Calculated properties

monoclinic K3GeSe3 (C2/m, no. 12)
functional: DFT-r2SCAN
mean electronic relative permittivity: 4.037
long-wavelength refractive index (mean over directions): 2.009

orthorhombic Cs2KNaOI2 (Immm, no. 71)
functional: N12
mean electronic relative permittivity: 3.104
long-wavelength refractive index (mean over directions): 1.762

tetragonal Al2SnSe (I-42d, no. 122)
functional: DFT-r2SCAN
mean electronic relative permittivity: 11.13
long-wavelength refractive index (mean over directions): 3.336

tetragonal Na2CuAsS4 (I-42m, no. 121)
functional: DFT-PBEsol
remark: doubtful
mean electronic relative permittivity: 7.550
long-wavelength refractive index (mean over directions): 2.748

cubic ordered AgI0.25Cl0.75 (Pm-3m, no. 221)
functional: DFT-PBEsol
mean electronic relative permittivity: 6.075
long-wavelength refractive index (mean over directions): 2.465
birefringence (extraordinary less ordinary index): 0.000

Rb2LaBiSe4 (P2/m)
functional: DFT-PBEsol
mean electronic relative permittivity: 6.821
long-wavelength refractive index (mean over directions): 2.612

KLiIn2Se4 (I-4)
functional: HLE16
mean electronic relative permittivity: 4.349
long-wavelength refractive index (mean over directions): 2.086

LN-type zinc metastannate, +3% uniaxial strain along [1-100]
functional: AK13
mean electronic relative permittivity: 4.095
long-wavelength refractive index (mean over directions): 2.024